Simulation summary

According to r²SCAN, ZnHfZrN3 (R3m) (remark: the magnetic order is undecided) has a magnetic moment per atom of 0.14 μB per atom.
According to r²SCAN, MnFeOs2 (Cmcm) has a V/N of 13.1 Å3/atom.
At the LDA level, YPb2Ge (Cmcm) shows a density ρ of 9.54 g/cm³, a decomposition energy (negative if stable) of 60 meV per atom and a N(E_F) of 0.48 per eV per atom.
At the r²SCAN level, the (101) surface of Na2Ta5N8 (P2/c) shows a WF of 2.88 eV.